Calculated properties

- beta-Si3N4 (0001) (clean surface), surface N atom (bonded to 2 Si, and to C and Mg of the adsorbate; 0.5 Å below the adsorbate-free surface's top heavy atom) beside reacted MgCp2 (split into C5H5Mg (on N and Si) and C5H5 (on Si)), 0.67 nm⁻² coverage: r²SCAN on r²SCAN+rVV10 geometries (remark: the surface is metastable, as it has a lower form; other products may be lower) Bader atomic charge q(N) in the electronic ground state -1.96 e, final-state Bader charge of N, including the core-hole charge -1.56 e
- a-MgSiO3, reaction Mg-O + H2 → Mg-H + H-O of one molecule with one Mg-O bond, lowest among the bonds of this kind examined: r²SCAN on r²SCAN+rVV10 geometries (remark: barely checked against measurements; a learned potential made the glass; probably about 0.2 eV too low, to judge by coupled cluster on molecules; the search is unsure in glasses with a metal; includes a lasting rearrangement of the glass; a higher saddle may lie on the way) transition state energy E_TS (referenced to the free gas and pristine glass) 1.33 eV
- clean Pt(111), C atom (bonded to 2 H and C, and to Pt of the surface; one of 2 alike) of intact adsorbed C2H4, 0.94 nm⁻² coverage: r²SCAN+rVV10 bond length d(C-H) 1.09 Å, C–C bond length 1.49 Å, adsorbate–surface C–Pt bond length 2.09 Å, vertical distance above the highest heavy atom of the adsorbate-free surface 2.2 Å
- orthorhombic GeAsSe (Pnna, no. 52), Ru interstitial defect: HSE (remark: a lower state may be missing; the guest may have taken a host atom's site; a charge may not be stable; a further charge may be stable; this method missed its lab check) lowest stable net charge -2 e
- aqueous conversion of [Hg(C3H2O4)2(H2O)]²⁻ (distorted seesaw, singlet, ligand bound by 3 carboxyl O) to [Hg(C3H2O4)2]²⁻ (tetrahedral, singlet, ligand bound by 4 carboxyl O), balanced by liquid water; ligand, in any protonation state: malonate: ωB97M-V/SMD//B3LYP-D4 with no outer waters (remark: not checked against measurements) ΔG° at 25 °C 1.4 kJ/mol
- reaction CH3N(C)CH2C(CH3)O* + O* → CH3N(C)CH2C(CH2)O* + OH* on the Ni(111) surface: harmonic transition-state theory on r²SCAN+rVV10//rev-vdW-DF2 (remark: the same calculation in rev-vdW-DF2 missed its lab check on barriers; the barrier may be too low, as DFT didn't follow the whole path) log10 k_fwd (s⁻¹ per site, unit coverages) at 200 °C 7.5, log10 k_fwd (s⁻¹ per site, unit coverages) at 300 °C 8.5, log10 k_fwd (s⁻¹ per site, unit coverages) at 400 °C 9.2, log10 k_b (s⁻¹ per site, unit coverages) at 300 °C 4.0
- hexagonal AlN (P6_3mc, no. 186), O_i at the threading screw dislocation (b = c), b = [0001], u = [0001], lowest-energy core of those found, linear defect density 1/(10.0 Å): r²SCAN nearest-neighbor distance of O in bulk, q = 0 1.47 Å, Löwdin partial charge of O in the bulk for the 0 charge state -0.52 e, defect-induced volume change upon relaxation in the bulk, charge 0 9.0 Å³
- H2 adsorbed on Si-terminated CoSi2(111) precovered with 9.9 Cl per nm², 1.12 nm² cell: optB88-vdW//rev-vdW-DF2 (remark: the same calculation in rev-vdW-DF2 missed its lab check on clean surfaces; the surface itself rearranges; the layer rearranges into a lower form than its reference; may include a further rebuilding of the surface) adsorption energy E_ads (negative = bound) -0.07 eV, weakening of adsorption relative to the clean surface (positive if weaker) 0.00 eV
- tetragonal Ru2Al3 (I4/mmm, no. 139), vacancy-assisted Mg migration, substitutional on the Ru site, paired with V_Ru: PBEsol on r²SCAN geometries (remark: not checked against measurements; an upper bound; activation energies built on it missed their lab check) E_m in the (001) plane 3.19 eV, upper bound on the migration barrier for three-dimensional diffusion 6.47 eV, maximum saddle-point energy of the dopant-moving jumps, with the lowest dopant–vacancy pair as zero 2.18 eV
- Al(C2H5)3(a) → Al(C2H5)2(a) + C2H5(a), CoAl(110), Al/Co termination: harmonic transition-state theory on optB88-vdW//rev-vdW-DF2 (remark: the same calculation in rev-vdW-DF2 missed its lab check on barriers; no saddle, as the path falls straight to the products) log10(k_f/s⁻¹) at 200 °C 12.4, log10(k_f/s⁻¹) at 300 °C 12.4, log10(k_f/s⁻¹) at 400 °C 12.4, log10 k_b (s⁻¹ per site, unit coverages) at 300 °C 8.7
- A-type La2O3, F–N complex (F_{O}–N_{O}), charge -1, spin 1/2, on the O site with 6 La at a mean 2.73 Å and the O site with 4 La at a mean 2.39 Å, about Cs symmetry, nucleus: La with 6 O at 2.37 to 2.97 Å and 1 N at 2.40 Å, 3.82 Å from the atom with the most spin: PBEsol on HSE06 geometries (remark: hardly checked against measurements for such a metal; this charge is never the stable one; the defect's images may have set the spin's place; the orbital term is left out, and may be large; the isotropic part lacks core polarization) ¹³⁹La Fermi contact hyperfine coupling 1.55 MHz, lanthanum-139 axial hyperfine parameter b (with A∥ = a + 2b) 5.39 MHz
- InP (F-43m), ordered alloy with Cd on 1 of 8 In sites, neutral In7CdP8 cell of symmetry F-43m, in shear on (111) along [11-2], other stresses relaxed: RPBE true shear stress at a shear strain of 1.4% 0.24 GPa, true shear stress at a shear strain of 3.5% 0.61 GPa, true shear stress at a shear strain of 7% 1.19 GPa, true shear stress at a shear strain of 10.5% 1.74 GPa, true shear stress at a shear strain of 14% 2.23 GPa, true shear stress at a shear strain of 17.5% 2.67 GPa
- polar orthorhombic (Pca21) ZrO2 with Tb on 18.8% of the cation sites and compensating vacancies on 4.69% of the O sites, stress-free, one quasi-random Zr26Tb6O61 cell: r²SCAN+rVV10 (remark: the polar phase is strongly distorted; a more distorted form of the stress-free polar phase is lower) ε_r^S (static, mean) 28.3, ε_11^S (static, a = long axis) 23.7, b-axis static k value at fixed strain 26.5, static relative permittivity ε_r along the polar c-axis at constant strain 34.8
- a-In–Ga–Zn–O with cation ratio In:Ga:Zn = 2:1:2, In atom (bonded to 5 O; to 6 O without the defect; 2.66 Å from the defect) at an O vacancy (charge 0; the missing O was bonded to 2 In, 1 Ga and 1 Zn; nearest metals Zn at 1.5 Å, Ga at 1.6 Å, In at 2.7 Å, In at 2.7 Å and Zn at 3.2 Å): r²SCAN (remark: not checked against measurements; a learned potential made the glass; with the core hole its sign may differ) initial-state In 1s binding energy relative to the average for indium in the defect-free film 0.08 eV, change in the atom's initial-state In 1s binding energy on introducing the defect 0.02 eV
- fluorinated monoclinic HfO2(-111), with 18.3 F per nm², surface Hf atom (bonded to 3 O and 4 F, and to As of the adsorbate; 2.1 Å below the adsorbate-free surface's top heavy atom) beside intact adsorbed AsH3, coverage 0.76 per nm²: r²SCAN ΔSCF on r²SCAN+rVV10 geometries (remark: its lab check passed, but had no case like this; the surface is metastable, as it has a lower form; its calibration, in a metal, may not carry over; a bond of the surface opens; less sure for a transition metal in a compound) Hf 4f7/2 core ionization energy (relative to the vacuum level of the surface with no adsorbate, calibrated using one experimental peak) 24.69 eV
- clean In0.5Ga0.5As(110), surface Ga atom (bonded to 3 As, and to As of the adsorbate; 0.6 Å below the adsorbate-free surface's top heavy atom) beside intact adsorbed AsH3, 0.69 nm⁻² coverage: r²SCAN ΔSCF on r²SCAN+rVV10 geometries (remark: its lab check passed, but had no case like this; the alloy is an ordered stand-in; its calibration, in a metal, may not carry over) Ga 2p3/2 core ionization energy (relative to the vacuum level of the surface with no adsorbate, calibrated using one experimental peak) 1121.90 eV
- Co atom inserted into amorphous La2O3, Fermi energy at midgap: r²SCAN+rVV10 on r²SCAN geometries (remark: not checked against measurements; a learned potential made the glass) charge state with the lowest formation energy 1 e
- freestanding ZrO2 membrane with (001) faces and 6 cation layers, derived from the polar oIII polymorph (Pca2_1), polar axis c, with 1 × (O²⁻ added on the positive face and O²⁻ taken off on the negative face) per 27 Å² cell, faces named by its polarization as cut: PBEsol on r²SCAN+rVV10 geometries (remark: not checked against measurements; the film left that phase as it relaxed, and what it became depends on the search) surface excess energy per unit area relative to the parent crystal, averaged over both sides 1.373 J/m^2, excess energy over the monoclinic bulk crystal (space group P21/c) 433.6 meV per cation, electron potential energy in vacuum outside the positive polar surface minus that outside the negative one 0.00 eV
- α-Al2O3, La atom occupying an Al lattice site, net magnetization 2 μB (q = +2), 1 μB (q = +1): r²SCAN (remark: one charge would lose its carrier to a band; such values missed their lab check) E_rel (q = +2, from the q = +1 geometry) 0.55 eV, Huang–Rhys S of the final charge state +2 after a vertical transition at the geometry of charge state +1 8.2, effective harmonic phonon energy of the q = +2 potential energy curve in the +2/+1 configuration coordinate diagram 35 meV, E_rel (q = +1, from the q = +2 geometry) 0.59 eV, Huang–Rhys S of the final charge state +1 after a vertical transition at the geometry of charge state +2 8.4, effective harmonic phonon energy of the q = +1 potential energy curve in the +2/+1 configuration coordinate diagram 41 meV
- clean TiN(100), C atom (in C2H6Al; bonded to 3 H and Al; one of 2 alike) of the adsorbed product of the step AlMe3 → AlMe2* + Me*, 0.86 nm⁻² coverage: r²SCAN on r²SCAN+rVV10 geometries (remark: the program warned about the relaxation's electronic state; the product may have lower forms) Bader atomic charge q(C) in the electronic ground state -0.78 e, final-state Bader charge of C, including the core-hole charge -1.39 e, increase in the adsorbate's Bader electron population with the core hole (an overestimate of the charge transfer) 0.67, range of initial-state C 1s core-level shifts among like atoms (max − min) 0.08 eV
- aqueous conversion of [Hf(C2H4NO2)(OH)(H2O)4]²⁺ (pentagonal bipyramidal, singlet, ligand bound by 1 O on N and 1 carbonyl O, protonated at amide N) to [Hf(C2H4NO2)(OH)(H2O)5]²⁺ (dodecahedral, singlet, ligand bound by 1 O on N and 1 carbonyl O, protonated at amide N), balanced by liquid water; ligand, in any protonation state: acetohydroxamate: LC-ωPBE-D3(BJ)/SMD//B3LYP-D4 with no outer waters (remark: not checked against measurements) ΔG° at 25 °C 22.1 kJ/mol
- a single Au adatom at a B step (with a triangular microfacet) of Zn(0001): RPBE (remark: the adatom is metastable, as it's lower once it enters or rearranges the surface) E(step foot) − E(terrace) -0.675 eV
- vapor-phase ligand-exchange reaction of Zr(N(CH3)2)4 with SiH2Cl2 to Zr(N(CH3)2)3Cl + SiH2ClN(CH3)2: ωB97X-D3(BJ) entropy change at 298 K and 1 bar from the separated reactants to the singlet activated complex of step 2 of 2 -224.9 J/(mol K), ZPE(TS) − ΣZPE(separated reactants) for step 2 of 2 on the singlet path 14.9 kJ/mol
- gas-phase dissociative electron attachment e⁻ + Hf(NHMe)(NMe2)3 → Hf(NHMe)(NMe2)2⁻ + NMe2: B2GP-PLYP-D3(BJ)//ωB97X-D3(BJ) (remark: not checked against measurements) E_th (thermochemical, 0 K) 3.95 eV